| Formula | Space group | System | Functional | Remark | Result |
|---|---|---|---|---|---|
| β-Si3N4 | P63/m | Ir on Si's site, in its lowest form at each charge | HSE06 | the spin is unsure; not checked against measurements | acceptor level (0/-) above Ev 2.76 eV; pressure coefficient of ε(0/-1) − EV 15 meV/GPa; d[EC − ε(0/-1)]/dP -1 meV/GPa |
| 2H-MoS2 (monolayer, free-standing), defect: NO_S | - | - | r²SCAN+rVV10 with spin–orbit coupling | the same atoms are lower as another defect; such values missed their lab check | donor level (+/0) above Ev -0.19 eV; donor level (+/0) below Ec 1.92 eV; ε(+1/0) − E_vac -6.32 eV; acceptor level (0/-) above Ev 0.93 eV; acceptor level (0/-) below Ec 0.79 eV; ε(0/-1) − E_vac -5.19 eV |
| baddeleyite-type HfO2 | - | tin-on-hafnium substitution, M_tot = 0 μ_B at q = 0, M_tot = 1 μ_B at q = -1 | HISS | one charge is never the lowest (negative U); this method missed its lab check | acceptor level (0/-) above Ev 5.56 eV; acceptor level (0/-) below Ec 1.01 eV |
| ferroelectric orthorhombic ZrO2 | - | titanium at an interstitial site | r²SCAN with HSE06 band edges | a lower state may be missing; less sure for a partly filled d or f shell; a charge may not be stable; the host's gap may be too narrow | double donor level (2+/+) above Ev 3.95 eV; double donor level (2+/+) below Ec 1.55 eV; donor level (+/0) above Ev 4.12 eV; donor level (+/0) below Ec 1.38 eV |
| 4H-SiC | P6_3mc, no. 186 | tungsten at an interstitial site, M_tot = 1 μ_B at q = +3, M_tot = 0 μ_B at q = +2 | HISS | this method missed its lab check | triple donor level (3+/2+) above Ev 0.85 eV; triple donor level (3+/2+) below Ec 2.83 eV |
| Al on W's site in free-standing monolayer 2H-WS2 | - | - | r²SCAN+rVV10 with spin–orbit coupling | such values missed their lab check | double acceptor level (-/2-) above Ev 1.85 eV; double acceptor level (-/2-) below Ec -0.14 eV; ε(-1/-2) − E_vac -3.87 eV |
| ordered Hf0.5Zr0.5O2 | P-1, no. 2 | chromium-on-hafnium substitution, atomically ordered alloy | DD-RSH-CAM | less sure for a partly filled d or f shell; a charge may not be stable; this method missed its lab check | donor level (+/0) above Ev 1.46 eV; donor level (+/0) below Ec 5.06 eV; acceptor level (0/-) above Ev 1.46 eV; acceptor level (0/-) below Ec 5.06 eV |
| Mo_Se defect in a free-standing 2H-WSe2 monolayer | - | - | r²SCAN+rVV10 with spin–orbit coupling | such values missed their lab check | donor level (+/0) above Ev -0.03 eV; donor level (+/0) below Ec 1.44 eV; ε(+1/0) − E_vac -5.12 eV; acceptor level (0/-) above Ev 1.06 eV; acceptor level (0/-) below Ec 0.35 eV; ε(0/-1) − E_vac -4.03 eV |
| h-BN | P63/mmc | Nb on B's site | r²SCAN+rVV10 with HSE06 band edges | less sure for a partly filled d or f shell; the host's gap may be too narrow | donor level (+/0) above Ev 2.80 eV; donor level (+/0) below Ec 2.71 eV; acceptor level (0/-) above Ev 4.48 eV; acceptor level (0/-) below Ec 1.03 eV; double acceptor level (-/2-) above Ev 5.18 eV; double acceptor level (-/2-) below Ec 0.33 eV |
| N_O in a-InGaZnO4 (cooling rate 270 K/ps) | - | on the oxygen site formerly bound to gallium at 1.84 Å, zinc at 1.98 and 2.15 Å and indium at 2.20 Å | HSE06 | a learned potential made the glass; not checked against measurements, and a related check on crystals missed; one site in one model | transition level (+/-) above Ev 1.36 eV |
| oxygen interstitial (O_i) in amorphous Ga2O3 | - | site that at defect charge 0 hosts a peroxo group, with two O–Ga bonds of 1.88 and 2.08 Å from one O and two of 1.88 and 2.01 Å from the other | r2SCAN | a learned potential made the glass; not checked against measurements, and a related check on crystals missed; one site in one model | transition level (0/2-) above Ev 0.81 eV |
| GaN | - | vacant gallium site next to hydrogen at an interstitial site, M_tot = 2 μ_B at q = 0, M_tot = 1 μ_B at q = -1 | DD-r²SCAN | the spin is unsure | acceptor level (0/-) above Ev 1.60 eV; acceptor level (0/-) below Ec 2.09 eV |